Computed values

With SOGGA, we obtain for BaLu2O2 (I4/mmm) a density of states within about 0.4 eV of the Fermi level of 0.570 states/eV per atom.